Calculated properties

compound & space group & case & functional & density of states within about 0.2 eV of the Fermi energy [states/eV per atom] \\
\hline
CaMg2Cu4 & I4/mmm & (100) surface, 13.1 Å film & LDA & 0.423 \\